Q: What does PET-OMat-S+D3(BJ) (machine-learned potential) give for Bi1 Sb1 Se1 Te2 (R3m)?
A: The E_form is -0.25 eV atom⁻¹.

Task: estimate the HSE06@PBE result for Mo2 S1 Se1 Te2 (P3m1).
Answer: calculated largest energy gap near the Fermi level 0.943 eV and calculated HOMO-LUMO energy gap ΔE_HL 0.943 eV

Q: What does PET-OMat-S (machine-learned potential) give for the (11-20) surface of CdHgZn2S4 (P3m1) (6.0 Å film)?
A: The γ_surf is 0.28 J/m2.

Q: What does DFT (PBEsol) give for C1 N1 Ti2 (110) (P4/mmm) (t_film = 4.2 Å)?
A: The work function φ is 3.20 eV.